Computed values

We ran r2SCAN+D3(BJ) on the (110) surface of K2YO6I [Fm-3m] (11.6 Å film) and found that its γ_surf is 1.49 J/m2.
We ran LDA on the (11-20) surface plane of Mg2Cd2S3Te [P3m1, No. 156] (6.3-Å-thick slab) (remark: doubtful: it includes the strain energy of another functional's geometry) and found that its γ_surf is 0.52 J/m2.
When the (11-20) surface plane of NaHgF3 [R3c, No. 161] (8.8-Å-thick slab) is calculated with r2SCAN+D3(BJ)-ATM, the γ_surf is 0.43 J/m2.
We ran PBEsol on the (100) surface plane of NiAu2In [I4/mmm, No. 139] (8.1-Å-thick slab) and found that its γ_surf is 1.20 J/m2.
We ran optB86b-vdW on the (010) surface plane of SrSnS2 [Cm, No. 8] (5.9-Å-thick slab) (remark: doubtful: it includes the strain energy of another functional's geometry) and found that its γ_surf is 0.39 J/m2.
We ran r2SCAN on the (110) surface plane of Hf4NiGe4 [C2/m, No. 12] (13.8-Å-thick slab) and found that its γ_surf is 2.13 J/m2.
When the (11-20) surface plane of RbSbTe2 [R3m, No. 160] (8.9-Å-thick slab) is calculated with HSE06 (remark: doubtful: it includes the strain energy of another functional's geometry), the γ_surf is 0.15 J/m2.
When the (10-10) surface of CaLa2ZrO6 [R-3] (5.2 Å film) is calculated with HISS+SOC (remark: doubtful: it includes the strain energy of another functional's geometry), the γ_surf is 1.17 J/m2.
We ran MS-B86bl on the (110) surface plane of KAg3Te2 [C2/m, No. 12] (13.0-Å-thick slab) (remark: doubtful: it includes the strain energy of another functional's geometry) and found that its γ_surf is 0.18 J/m2.
When the (110) surface of ScV2 [I4/mmm] (11.2 Å film) is calculated with SevenNet-l3i5 (machine-learned potential), the γ_surf is 1.64 J/m2.
When the (100) surface of Y2Cu2O5 [C2/m] (5.7 Å film) is calculated with MACE-MPA-0 (machine-learned potential), the γ_surf is 0.69 J/m2.
We ran PBEsol on the (11-20) surface plane of ordered Mg0.25Hg0.75Te [R3m, No. 160] (9.2-Å-thick slab) and found that its γ_surf is 0.21 J/m2.
We ran HSE03 on the (001) surface plane of TaIr2 [I41/amd, No. 141] (12.0-Å-thick slab) (remark: doubtful: it includes the strain energy of another functional's geometry) and found that its γ_surf is 3.39 J/m2.
We ran LDA on the (0001) surface plane of Au2Ga2Sb [P63/mmc, No. 194] (12.8-Å-thick slab) (remark: doubtful: it includes the strain energy of another functional's geometry) and found that its γ_surf is 0.86 J/m2.
We ran r2SCAN+rVV10 on the (0001) surface plane of Fe7Co2 [P-3m1, No. 164] (21.8-Å-thick slab) and found that its γ_surf is 3.43 J/m2.
We ran r2SCAN on the (110) surface plane of PbZrF6 [Cmme, No. 67] (15.6-Å-thick slab) and found that its γ_surf is 0.40 J/m2.